Within DFT (PBEsol), rhombohedral CaHgI2(11-20) surface (#166) (d_slab = 15.4 Å) (remark: doubtful: this method may have relaxed the cell to another structure than the given one) is found to have a surface energy per unit area of 0.22 J/m^2. Within r2SCAN meta-GGA, monoclinic Pb3S2Br2(110) surface (#12) (d_slab = 8.0 Å) is found to have an IP of 5.79 eV. Within r2SCAN meta-GGA, Ta replacing Sc (TaSc) in cubic ScCu5 (#216) (1 of 4 replaced) is found to have a DOS near E_F (about ±0.4 eV) of 0.481 states/eV per atom. Within DFT (PBEsol), cubic TiRuRhAl(110) surface (#216) (d_slab = 8.5 Å) is found to have a surface energy per unit area of 2.67 J/m^2. Bi substituting for S in Ag2CdSnS4 (I-42m) (1 in 16) was studied in r2SCAN meta-GGA, where its lattice parameter a equals 5.774 Å, its cell length c equals 12.02 Å, its average distance from the dopant site to its 4 nearest neighbors equals 2.843 Å and its change in cell volume per atom equals 1.841 %. Within DFT-LDA, In2O3 (Pbcn) (remark: doubtful: it includes the strain energy of another functional's geometry) is found to have a formation energy per atom of -1.79 eV per atom. Measurements on In2O3 (Ia-3) find a formation enthalpy of -927.4 kJ/mol (298 K). Ta replacing Sc (TaSc) in rhombohedral Sc2Pd4ZnIn (#166) (1 of 8 replaced) was studied in r2SCAN-L, where its DOS near E_F (about ±0.4 eV) equals 0.555 states/eV per atom. monoclinic TlCuBiCl6 (#5) was studied in r2SCAN meta-GGA, where its formation energy per atom equals -1.02 eV per atom. cubic Cs2TlMnCl6(110) surface (#225) (d_slab = 14.9 Å) was studied in HSE06 hybrid DFT, where its magnetic moment per atom equals 0.40 Bohr magnetons per atom. Within DFT (PBEsol), monoclinic ScWN3(010) surface (#11) (d_slab = 6.9 Å) is found to have an IP of 4.38 eV. trigonal HfTi3C2 (#164) was studied in HSE06 hybrid DFT, where its DOS near E_F (about ±0.4 eV) equals 0.522 states/eV per atom. Within r2SCAN-L, a (0001) thin film of Cu3Si (approximately 8 Å thick, with Pd on the outermost Cu sites) (remark: doubtful) is found to have a work function φ of 4.83 eV.